Computed values

## rhombohedral InB3P2Sb2 (11-20) surface [R3m], 7.4 Å film
HSE03 results
theoretical electronic band gap: 1.01 eV

## orthorhombic OsPtO4 [Cmmm]
DFT (PBE) results
theoretical electronic band gap: 0.00 eV

## B1 AlN
PBE0@PBE results
theoretical electronic band gap: 6.44 eV
experimental value: AlN (hexagonal): band gap 6.2 eV (300 K, direct)

## GaAl4As5 [Cm], (010) surface, 4.0 Å film
HSE06@PBE results
theoretical electronic band gap: 2.58 eV

## defect chalcopyrite CdIn2Te4 [I-4]
PBEsol+D3(BJ) results
theoretical electronic band gap: 0.76 eV
experimental value: band gap 1.15 eV (293 K, indirect, unpolarized, optical absorption)

## In2PAs [P3m1], (11-20) surface, 6.3 Å film
PBE0@PBE results
theoretical electronic band gap: 2.35 eV

## γ-CuI [F-43m], (110) surface, 6.3 Å film
DFT (PBE) results
theoretical electronic band gap: 1.57 eV
experimental value: bulk CuI (zincblende, F-43m): band gap 3.1 eV

## trigonal Cd2ZnSeTe2 [P3m1]
HSE06@PBE results
theoretical electronic band gap: 0.86 eV

## tetragonal BaFe2As2 (100) surface, 5.9 Å film
DFT (PBE) results
remark: doubtful
theoretical electronic band gap: 0.00 eV
experimental value: bulk BaFe2As2 (phase not stated): band gap 0 eV (a metal, no gap)

## In, (110) film, about 10 Å thick
DFT (PBEsol) results
theoretical electronic band gap: 0.00 eV

## Li2GaAlO4 [C2/m], (010) surface, 5.7 Å film
r2SCAN+rVV10 results
theoretical electronic band gap: 3.63 eV

## monoclinic SnGeSi10 [Pm]
mBJ results
theoretical electronic band gap: 0.79 eV